cobalt(II) fluorosulfate in No. 147, T = 300 K / r2SCAN+U+rVV10 / lattice thermal conductivity within one 100 nm grain (a): 2.7 W/(m K) / lattice thermal conductivity within one 100 nm grain (b): 2.7 W/(m K) / lattice thermal conductivity within one 100 nm grain (c): 0.76 W/(m K)
In₂(CN₂)₃ in No. 167, T = 600 K / r²SCAN / lattice thermal conductivity within one 100 nm grain (c): 4.3 W/(m K)
Ba₂PbB₆O₁₂ in No. 167, T = 300 K / r²SCAN / lattice thermal conductivity within one 100 nm grain (a): 1.2 W/(m K) / lattice thermal conductivity within one 100 nm grain (b): 1.2 W/(m K) / lattice thermal conductivity within one 100 nm grain (c): 1.0 W/(m K)
lutetium calcium oxyborate in No. 8, T = 300 K / r²SCAN / lattice thermal conductivity within one 100 nm grain (a): 1.5 W/(m K)
RbInP2O7 in P21/c, at 300 K / r²SCAN / lattice thermal conductivity within one 100 nm grain (a): 0.81 W/(m K) / lattice thermal conductivity within one 100 nm grain (c): 1.1 W/(m K)
double perovskite strontium magnesium tungstate in No. 87, T = 300 K / r²SCAN / lattice thermal conductivity within one 100 nm grain (a): 1.8 W/(m K) / lattice thermal conductivity within one 100 nm grain (b): 1.8 W/(m K) / lattice thermal conductivity within one 100 nm grain (c): 2.2 W/(m K)
CsPbPO₄ in No. 62, T = 300 K / r²SCAN / lattice thermal conductivity within one 100 nm grain (b): 1.1 W/(m K)
Sr₂GaNbO₆ in No. 87, T = 300 K / r²SCAN / lattice thermal conductivity within one 100 nm grain (a): 3.0 W/(m K) / lattice thermal conductivity within one 100 nm grain (b): 3.0 W/(m K) / lattice thermal conductivity within one 100 nm grain (c): 3.6 W/(m K)